Crystal & Space group & System & Method & Quadrupole coupling eQVzz/h of ⁶⁹Ga [MHz] & Field-gradient asymmetry η & Net spin on the atom (in its Voronoi cell) [electrons] & Net s spin on the atom (in its PAW sphere) [electrons] & Net p spin on the atom (in its PAW sphere) [electrons] & Net d spin on the atom (in its PAW sphere) [electrons] \\
\hline
wurtzite gallium(III) nitride & P6$_{3}$mc, no. 186 & Mg–Li defect pair (Mg$_\text{Ga}$–Li$_\text{Ga}$), charge -1, spin 1, about Cs symmetry, nucleus: Ga with 4 N at 1.92 to 1.96 Å, 1.92 Å from the atom with the most spin, mean of 2 alike & hybrid DFT (HSE06) & 9.97 & 0.40 & -0.005 & -0.006 & -0.012 & 0.010 \\